Simulation summary

Formula, Symmetry, Functional, Average volume per atom [Å³/atom]
Be12Ti, I4/mmm, GGA-PBEsol, 8